Calculated properties

compound & case & functional & remark & result \\
\hline
H/4H-SiC(0001) (one H on every first-layer Si) & reaction Si-H* + Hf(NEtMe)4 → Si-Hf(NEtMe)3* + HNEtMe (Hf(NEtMe)4 = tetrakis(ethylmethylamido)hafnium), lateral cell area 1.56 nm², under 10 Pa of gas & transition-state theory on optB88-vdW//r2SCAN+rVV10 & r2SCAN+rVV10 missed its lab check on sticking probabilities; a lower path may exist; on the hexagonally stacked one of this polytype's two terraces; the saddle may be that of another motion & Arrhenius activation energy of the reaction from the adsorbed state (250 °C) 1.82 eV; log10 of the rate constant of the reaction from the adsorbed state in s⁻¹ (250 °C) -7.4; log10 of the reverse rate constant in s⁻¹ (250 °C) 1.4; log10 of the reaction probability per collision (250 °C) -18.7 \\
clean Cu(111) & reaction Ru(EtCp)2 → C14H17Ru* + H* (by C-H scission; Ru(EtCp)2 = bis(ethylcyclopentadienyl)ruthenium) at a full inhibitor layer of thiophene (bound by thiophene → C4H3S* + ½ H2; 4.7 per nm²), less one molecule per cell,, lateral cell area 1.48 nm², under 10 Pa of gas & transition-state theory on optB88-vdW//r2SCAN+rVV10 & not checked against measurements; with estimated vibrations & Arrhenius activation energy of the reaction from the adsorbed state (250 °C) 1.84 eV; log10 of the rate constant of the reaction from the adsorbed state in s⁻¹ (250 °C) -3.9; log10 of the reverse rate constant in s⁻¹ (250 °C) 6.8; log10 of the reaction probability per collision (250 °C) -12.5 \\
clean Ru(0001) & reaction Co(CO)3(NO) → Co(CO)3* + NO*, lateral cell area 1.01 nm², under 10 Pa of gas & transition-state theory on optB88-vdW//r2SCAN+rVV10 & r2SCAN+rVV10 missed its lab check on sticking probabilities; the product can fall back, so it assumes a further step that takes 1 s; the saddle may be that of another motion & log10 of the net rate per site in s⁻¹, ignoring competing reactions (150 °C) 1.4; log10 of the net rate per site in s⁻¹, ignoring competing reactions (250 °C) 1.1; log10 of the net rate per site in s⁻¹, ignoring competing reactions (350 °C) 0.9; log10 of the net rate per site in s⁻¹, ignoring competing reactions (450 °C) 0.8 \\
dehydrated amorphous SiO$_{2}$ with 1.4 free OH groups per nm² and strained, exposed Si atoms & HfCl4 adsorbed on a full inhibitor layer of (dimethylamino)trimethylsilane (bound by SiMe3(NMe2) → SiC3H9* + C2H6N*; 0.7 per nm²), 1.45 nm² surface unit cell & r2SCAN+rVV10 & not checked against measurements; one patch of a glass that a learned potential made; the slab has a lower form & molecular adsorption energy (negative if bound) -0.97 eV \\
amorphous HfO$_{2}$ surface bearing 6.7 OH groups per nm² & reaction [C7H5O2]* + HfCl4 → Cl* + [C7H5O2]HfCl3* at a full inhibitor layer of benzoic acid (bound by PhCOOH + OH* → C7H5O2* + H2O; 5.0 per nm²), less one molecule per cell,, 1.19 nm² surface unit cell & r2SCAN+rVV10 & not checked against measurements; an unconfirmed saddle; one patch of a glass that a learned potential made & transition-state energy (relative to the separated reactants) -0.06 eV; activation barrier (from the adsorbed state) 0.46 eV \\
bare TiN(100) & reaction [C6H5N]H* + InCp → [C6H5N]In* + CpH (InCp = (cyclopentadienyl)indium) at a full inhibitor layer of aniline (bound by aniline → C6H6N* + ½ H2; 4.5 per nm²), less one molecule per cell,, 1.78 nm² cell & r2SCAN+rVV10 & - & Bader charge of the reacting N atom at the transition state -1.32 e; Bader charge of the reacting H atom at the transition state 0.33 e; Bader charge of the reacting In atom at the transition state 0.76 e; Bader charge of the reacting C atom at the transition state -0.18 e \\
clean Rh(111) & reaction Ru(tmm)(CO)3 → C7H5O3Ru* + H* (by C-H scission; Ru(tmm)(CO)3 = tricarbonyl(trimethylenemethane)ruthenium) at a full inhibitor layer of (dimethylamino)trimethylsilane (bound by SiMe3(NMe2) → SiC5H14N* + ½ H2; 2.0 per nm²), less one molecule per cell,, lateral cell area 0.99 nm², under 10 Pa of gas & transition-state theory on optB88-vdW//r2SCAN+rVV10 & not checked against measurements; crowded by its periodic images; its electronic state is in doubt; r2SCAN+rVV10's magnetism here may be an artefact; with estimated vibrations & Arrhenius activation energy of the reaction from the adsorbed state (250 °C) 0.48 eV; log10 of the rate constant of the reaction from the adsorbed state in s⁻¹ (250 °C) 8.5 \\
bare Ta(110) & reaction HfCl4 → HfCl3* + Cl* at a full inhibitor layer of aniline (bound by aniline → C6H6N* + ½ H2; 2.4 per nm²), less one molecule per cell,, 1.23 nm² cell, gas at 10 Pa & transition-state theory on r2SCAN+rVV10 & not checked against measurements; with estimated vibrations & Arrhenius activation energy of the reaction from the adsorbed state (250 °C) 0.55 eV; log10 of the prefactor of the reaction from the adsorbed state in s⁻¹ (250 °C) 13.1; log10 of the rate constant of the reaction from the adsorbed state in s⁻¹ (250 °C) 7.8; log10 of the reverse rate constant in s⁻¹ (250 °C) 11.9; log10 of the forward rate per site in s⁻¹, ignoring the reverse reaction (250 °C) 4.1 \\
Si(100)-(2×1), with one OH and one H on each dimer, and every OH on the same side of the row & reaction O-H* + MoOCl4 → O-MoOCl3* + HCl, 1.18 nm² cell, gas at 10 Pa & transition-state theory on HSE06-D3(BJ)//r2SCAN+rVV10 & not checked against measurements; other bonds change too & log10 of the rate constant of desorption of the gaseous product in s⁻¹ (250 °C) 12.8 \\
clean Mo(110) & reaction Ru(tmm)(CO)3 → Ru(tmm)(CO)2* + CO* (Ru(tmm)(CO)3 = tricarbonyl(trimethylenemethane)ruthenium) at a full inhibitor layer of trimethoxy(propyl)silane (bound by Si(nPr)(OMe)3 → SiC5H13O2* + CH2O* + ½ H2; 2.0 per nm²), lateral cell area 1.54 nm², under 10 Pa of gas & transition-state theory on optB88-vdW//r2SCAN+rVV10 & not checked against measurements; from a constrained structure, not a true saddle; the inhibitors move aside, over an unknown barrier; the top may be a constrained point on the way into the layer; with estimated vibrations & log10 of the rate constant of the reaction from the adsorbed state in s⁻¹ (250 °C) 0.5 \\
hydroxylated hexagonal La2O3(0001), with 10.0 OH per nm² & reaction [C4H9S]* + Ru(tmm)(CO)3 → [C4H9S]Ru(tmm)(CO)2* + CO (Ru(tmm)(CO)3 = tricarbonyl(trimethylenemethane)ruthenium) at a full inhibitor layer of butanethiol (bound by BuSH + OH* → C4H9S* + H2O; 5.8 per nm²), less one molecule per cell,, 1.20 nm² cell, gas at 10 Pa & transition-state theory on rev-vdW-DF2//r2SCAN+rVV10 & not checked against measurements; a higher saddle may lie on the way; a spectator ligand has slipped on or left its metal; an unconfirmed saddle; other bonds change too; the slab has a lower form; the surface has many forms, and lower ones may exist; with estimated vibrations & Arrhenius activation energy of the reaction from the adsorbed state (250 °C) 3.47 eV; log10 of the rate constant of the reaction from the adsorbed state in s⁻¹ (250 °C) -21.1; log10 of the reverse rate constant in s⁻¹ (250 °C) 4.6; log10 of the reaction probability per collision (250 °C) -34.2 \\
bare W(110) & Hf(NO3)4 adsorbed on a full inhibitor layer of butanethiol (bound by BuSH → C4H9S* + ½ H2; 6.1 per nm²), 1.48 nm² cell, gas at 10 Pa & transition-state theory on r2SCAN+rVV10 & not checked against measurements; the adsorbed precursor is ionized, so this holds only at about one per cell; with estimated vibrations & log10 of the equilibrium fractional coverage by the intact molecule, ignoring reactions (250 °C) -6.5 \\
amorphous Al$_{2}$O$_{3}$ surface bearing 7.2 OH groups per nm² & reaction O-H* + MoCl5 → O-MoCl4* + HCl at a full inhibitor layer of acetylacetone (enol) (bound by Hacac + OH* → C5H7O2* + H2O; 3.6 per nm²), less one molecule per cell,, lateral cell area 1.11 nm², under 10 Pa of gas & transition-state theory on r2SCAN+rVV10 & not checked against measurements; from a constrained structure, not a true saddle; one patch of a glass that a learned potential made; the slab has a lower form; the top may be a constrained point on the way into the layer; with estimated vibrations & Arrhenius activation energy of the reaction from the adsorbed state (400 °C) 0.33 eV; log10 of the prefactor of the reaction from the adsorbed state in s⁻¹ (400 °C) 12.0; log10 of the rate constant of the reaction from the adsorbed state in s⁻¹ (400 °C) 9.6; log10 of the reaction probability per collision (400 °C) -2.4 \\
a-Si$_{3}$N$_{4}$ slab terminated by NH$_{2}$ (4.3 nm⁻²) and NH (4.3 nm⁻²) & reaction [C6H5O]* + MoCl5 → Cl* + [C6H5O]MoCl4 at a full inhibitor layer of phenol (bound by phenol → C6H5O* + H*; 1.7 per nm²), less one molecule per cell,, 1.16 nm² surface unit cell & rev-vdW-DF2//r2SCAN+rVV10 & not checked against measurements; its edge-sharing tetrahedra may be unusually reactive; one patch of a glass that a learned potential made; the slab has a lower form & reaction energy (from the separated reactants to the adsorbed products) -0.85 eV; reaction energy (from the separated reactants to the separated products) -0.08 eV \\
amorphous WO3 with 4.1 OH per nm² (a model of tungsten's native oxide), carrying the product of O-H* + Ru(dmbd)(CO)3 → O-Ru(CO)3(dmbd·H)* & reaction Ru(CO)3(dmbd·H)* + H2 → RuH(CO)3(dmbd·H)* + H* (with that H on an atom that held the fragment), lateral cell area 1.46 nm², under 10 Pa of gas & transition-state theory on r2SCAN+rVV10 & not checked against measurements; a by-product's leaving isn't counted; a product has no bond to the surface, and might desorb; an unconfirmed saddle; one patch of a glass that a learned potential made; other bonds change too; the product can fall back, so it assumes a further step that takes 1 s; with estimated vibrations & log10 of the net rate per site in s⁻¹, ignoring competing reactions (150 °C) -10.8; log10 of the net rate per site in s⁻¹, ignoring competing reactions (250 °C) -10.3; log10 of the net rate per site in s⁻¹, ignoring competing reactions (350 °C) -10.3; log10 of the net rate per site in s⁻¹, ignoring competing reactions (450 °C) -10.3 \\
model ruthenium native oxide, disordered RuO$_{2}$ on Ru(0001), OH density 3.8 per nm² & reaction Mo(NMe2)4 → C8H23MoN4* + H* (by C-H scission; Mo(NMe2)4 = tetrakis(dimethylamido)molybdenum), lateral cell area 1.57 nm², under 10 Pa of gas & transition-state theory on optB88-vdW//r2SCAN+rVV10 & r2SCAN+rVV10 missed its lab check on sticking probabilities; a structure isn't fully relaxed; includes a change of the surface's moments; includes a rearrangement of the surface; its electronic state is in doubt; one patch of a glass that a learned potential made; the product can fall back, so it assumes a further step that takes 1 s; with estimated vibrations & log10 of the net rate per site in s⁻¹, ignoring competing reactions (150 °C) -4.7; log10 of the net rate per site in s⁻¹, ignoring competing reactions (250 °C) -3.8; log10 of the net rate per site in s⁻¹, ignoring competing reactions (350 °C) -3.2; log10 of the net rate per site in s⁻¹, ignoring competing reactions (450 °C) -2.7 \\
Si$_{0.5}$Ge$_{0.5}$(100):OH,H with OH on Si and H on Ge in each dimer, alternating sides along the row & reaction Ru(EtCp)2 → Ru(EtCp)* + EtCp* (with further changes of bonds, opening one of the surface's Si-Ge bonds; Ru(EtCp)2 = bis(ethylcyclopentadienyl)ruthenium), lateral cell area 1.22 nm², under 10 Pa of gas & transition-state theory on rev-vdW-DF2//r2SCAN+rVV10 & this method missed its lab check on sticking probabilities; a higher saddle may lie on the way; crowded by its periodic images; one random arrangement of the alloy; other bonds change too; the product can fall back, so it assumes a further step that takes 1 s; with estimated vibrations & log10 of the net rate per site in s⁻¹, ignoring competing reactions (150 °C) -30.2; log10 of the net rate per site in s⁻¹, ignoring competing reactions (250 °C) -24.6; log10 of the net rate per site in s⁻¹, ignoring competing reactions (350 °C) -21.0; log10 of the net rate per site in s⁻¹, ignoring competing reactions (450 °C) -19.8 \\
Ge(100)-(2×1):H with one H per dimer atom & RuO4 adsorbed, lateral cell area 1.28 nm², under 10 Pa of gas & transition-state theory on HSE06-D3(BJ)//r2SCAN+rVV10 & not checked against measurements; an electron probably moves on adsorption; its electronic state is in doubt & log10 of the equilibrium fractional coverage by the intact molecule, ignoring reactions (250 °C) -6.7 \\
amorphous MoO$_{3}$ slab with a surface OH density of 4.1 per nm², modeling the native oxide on molybdenum & tetrakis(dimethylamido)hafnium adsorbed on a full inhibitor layer of bis(dimethylamino)dimethylsilane (bound by SiMe2(NMe2)2 + H* → SiC4H12N* + C2H7N; 2.0 per nm²), less one molecule per cell,, lateral cell area 1.46 nm², under 10 Pa of gas & transition-state theory on rev-vdW-DF2//r2SCAN+rVV10 & not checked against measurements; its electronic state is in doubt; one patch of a glass that a learned potential made; with estimated vibrations & log10 of the equilibrium fractional coverage by the intact molecule, ignoring reactions (250 °C) -2.1 \\
bare C54-TiSi2(001) & reaction [C2H5O]* + Hf(NMe2)4 → NMe2* + [C2H5O]Hf(NMe2)3 (Hf(NMe2)4 = tetrakis(dimethylamido)hafnium) at a full inhibitor layer of ethanol (bound by EtOH → C2H5O* + H*; 5.1 per nm²), 1.57 nm² cell & rev-vdW-DF2//r2SCAN+rVV10 & not checked against measurements; a surface atom is drawn up, over an unknown barrier; from a constrained structure, not a true saddle; includes a rearrangement of the surface; the slab has a lower form; the top may be a constrained point on the way into the layer & transition-state energy (relative to the separated reactants) 0.57 eV \\
hydroxylated wurtzite ZnO(0001) (5.6 bridging OH/nm²) & reaction HfCl4 → HfCl3* + Cl* at a full inhibitor layer of (dimethylamino)trimethylsilane (bound by SiMe3(NMe2) + H* → SiC3H9* + C2H7N; 2.8 per nm²), 1.44 nm² surface unit cell & rev-vdW-DF2//r2SCAN+rVV10 & not checked against measurements; a product has no bond to the surface, and might desorb; a surface atom is drawn up, over an unknown barrier; the polar slab has an unscreened field & reaction energy (from the separated reactants to the adsorbed products) -0.49 eV \\